Computed values

At the transition-state theory on rev-vdW-DF2//r2SCAN+rVV10 level, Mo(CO)6 adsorbed on a full inhibitor layer of butylphosphonic acid (bound by BuPO3H2 + OH* → PC4H10O3* + H2O; 3.4 per nm²) on amorphous SiO₂ with 4.1 OH/nm² (surface cell area 1.45 nm², p = 10 Pa) (remark: not checked against measurements; one patch of a glass that a learned potential made; the slab has a lower form; with estimated vibrations) shows a common logarithm of the fraction of sites occupied by the intact molecule at equilibrium at 250 °C, disregarding reactions of -8.1.